Within AM05, HfRuGe (hafnium ruthenium germanide) (P-6m2) is found to have a density of states within about 0.4 eV of the Fermi level of 0.662 states/eV per atom.

Within r²SCAN, intermetallic Sc3TiNiPt (P4/mmm) (superlattice period 1 + 1) (remark: doubtful: the cell isn't fully relaxed) is found to have a volume of 18.1 Å³/atom.

alpha-Cr2Ti was studied in LDA+SOC, where its density of states within about 0.4 eV of the Fermi level equals 0.691 states/eV per atom.

AlSbGa2Se4Te2 (R3m) (superlattice period 1 + 1) was studied in rev-vdW-DF2, where its formation energy equals -0.38 eV/atom.

intermetallic Ir2Ni3 (I4/mmm) was studied in MGGAC, where its density of states within about 0.4 eV of the Fermi level equals 1.350 states/eV per atom.

Within HSE, SrBaOTe (Pma2) (superlattice period 2 + 2) is found to have an electron effective mass of 0.37 m_e.

Sn2MoWO8 (tin molybdenum tungsten oxide) (Pmm2) (superlattice period 2 + 2) was studied in r²SCAN, where its volume equals 11.9 Å³/atom.

Within LDA, intermetallic TaCo2Al (Fm-3m) is found to have a theoretical band gap of 0.00 eV.